DFT results

r2SCAN run on B2 RuZr [Pm-3m] finished: electron–phonon coupling constant λ = 0.16, proportion of the total e-ph coupling strength λ carried by the three lowest-lying branches = 49 %, critical temperature for superconductivity = 0.00 K, anisotropic superconducting transition temperature = 0.00 K, phonon-enhanced Sommerfeld coefficient = 1.3 mJ/(K² mol of formula units), total DOS at the Fermi level (both spins) = 0.24 per eV per atom